Calculated properties

Q: What does PBE give for La₂Ni₂ZnB₂ [C2/c, monoclinic]?
A: The magnetization M is 0.00 Bohr magnetons per atom.

When PtNi (disordered, Fm-3m) is measured, the saturation moment per atom is 0.25 μB (disordered, vibrating sample magnetometer).
Task: estimate the r²SCAN result for PtNi [P-6m2].
Answer: magnetization M 0.58 Bohr magnetons per atom

Task: estimate the HSE06 result for triclinic NaVOH<sub>3</sub> [No. 2] (remark: not the ground state).
Answer: magnetization M 0.17 Bohr magnetons per atom

Task: estimate the AM05 result for orthorhombic Co<sub>4</sub>Ni<sub>3</sub>Cu [No. 47] (under 2 GPa pressure).
Answer: magnetization M 1.03 Bohr magnetons per atom

As measured, unstrained SrRuO3 (perovskite) has a saturation moment per atom of 0.32 μB (approximate, ground state).
Q: What does PBEsol give for tetragonal SrRuO<sub>3</sub> [No. 140] (+1% (001) biaxial strain, out-of-plane dimension fixed)?
A: The magnetization M is 0.33 Bohr magnetons per atom.

Q: What does PBE+U give for NaSrV2F11 [I4/m]?
A: The magnetization M is 0.13 Bohr magnetons per atom.

Q: What does RPBE give for BaFe2PbO6 [P4/mmm] (-1.6% biaxial strain in the (001) plane)?
A: The magnetization M is 0.71 Bohr magnetons per atom.

Q: What does PBE+U give for tetragonal Pb<sub>2</sub>TiMnO<sub>6</sub> [No. 123] (+2% (001) biaxial strain)?
A: The magnetization M is 0.31 Bohr magnetons per atom.